LDA run on CsCl-type CsI (space group Pm-3m) finished: GH = 10.03 GPa, Hill-averaged Young's modulus = 25.14 GPa, stiffness matrix element C11 = 29.47 GPa, stiffness matrix element C12 = 10.64 GPa, stiffness matrix element C44 = 10.47 GPa [measured: shear modulus 7.1 GPa (cubic, polycrystal, 293 K), Young's modulus 18 GPa (cubic, 293 K, polycrystal average from single-crystal data), C11 24.6 GPa (CsCl structure, 298 K, adiabatic), C12 6.7 GPa (CsCl type, single crystal, 298 K), C44 6.2 GPa (single crystal, 293 K, ultrasonic)]
r²SCAN run on O3-CoNaO2 (space group No. 166) finished: GH = 104.6 GPa, Hill-averaged Young's modulus = 257.4 GPa, stiffness matrix element C11 = 364.4 GPa, stiffness matrix element C12 = 91.00 GPa, stiffness matrix element C13 = 76.55 GPa
PET-OMAD-S+D3(BJ) (machine-learned potential) run on KLiS (space group No. 194) finished: GH = 24.13 GPa, Hill-averaged Young's modulus = 58.11 GPa, stiffness matrix element C11 = 75.32 GPa, stiffness matrix element C12 = 21.92 GPa, stiffness matrix element C13 = 16.88 GPa, stiffness matrix element C33 = 43.88 GPa
PET-OMat-S (machine-learned potential) run on Mn2Se3 (space group R-3) finished: GH = 18.47 GPa, Hill-averaged Young's modulus = 50.43 GPa, Hill-averaged Poisson ratio = 0.365, polycrystalline longitudinal sound velocity = 3.967 km/s, polycrystalline transverse sound velocity = 1.827 km/s, θD^el = 222.8 K
GFN1-xTB (tight binding) run on CSi5 (space group No. 156) finished: GH = 44.20 GPa, Hill-averaged Young's modulus = 114.3 GPa, stiffness matrix element C11 = 137.2 GPa, stiffness matrix element C12 = 69.83 GPa, stiffness matrix element C13 = 51.60 GPa, stiffness matrix element C33 = 215.3 GPa
PBE run on AlN finished: GH = 119.0 GPa, Hill-averaged Young's modulus = 296.6 GPa, total energy with respect to the NaCl-type structure = -163.9 meV atom⁻¹, Hill-averaged Poisson ratio = 0.246, HV (empirical estimate) = 17.97 GPa [measured: shear modulus 130.8 GPa, Young's modulus 308 GPa (ceramic, 298 K, dense), Poisson's ratio 0.25 (ceramic, hot-pressed), Vickers hardness 1225 kgf/mm², or 12.01 GPa (298 K)]
RPBE run on AsIn4N3 (space group No. 215) finished: GH = 35.90 GPa, Hill-averaged Young's modulus = 93.96 GPa, stiffness matrix element C11 = 113.7 GPa, stiffness matrix element C12 = 65.97 GPa, stiffness matrix element C44 = 47.19 GPa, Hill-averaged Poisson ratio = 0.309
PBEsol run on ordered Mg0.6Zn0.4Se (space group No. 71) finished: GH = 37.59 GPa, Hill-averaged Young's modulus = 95.87 GPa, Hill-averaged Poisson ratio = 0.275, polycrystalline longitudinal sound velocity = 4.877 km/s, polycrystalline transverse sound velocity = 2.716 km/s
PET-MAD-S 1.6 (machine-learned potential) run on Cs2Se (space group No. 194) finished: GH = 7.45 GPa, Hill-averaged Young's modulus = 19.55 GPa, stiffness matrix element C11 = 32.95 GPa, stiffness matrix element C12 = 24.35 GPa, stiffness matrix element C13 = 6.56 GPa, stiffness matrix element C33 = 24.31 GPa
Stillinger-Weber (force field) run on ordered Cd0.5Zn0.5S0.75Se0.25 (space group No. 156) finished: GH = 39.47 GPa, Hill-averaged Young's modulus = 99.86 GPa, stiffness matrix element C11 = 124.1 GPa, stiffness matrix element C12 = 45.18 GPa, stiffness matrix element C13 = 41.24 GPa, stiffness matrix element C33 = 133.8 GPa
PBE run on ordered HgS0.25Se0.25Te0.5 (space group No. 156) finished: GH = 12.23 GPa, Hill-averaged Young's modulus = 33.15 GPa, stiffness matrix element C11 = 54.20 GPa, stiffness matrix element C12 = 32.78 GPa, stiffness matrix element C13 = 25.49 GPa, stiffness matrix element C33 = 67.20 GPa
PET-OMat-S+D3(BJ) (machine-learned potential) run on Ga4SeS3 (space group P-6m2) finished: GH = 22.71 GPa, Hill-averaged Young's modulus = 55.95 GPa, highest phonon frequency at q = 0 for the cell used in the calculation = 348.8 cm⁻¹, ΔE vs. P3m1 order = -0.262 meV atom⁻¹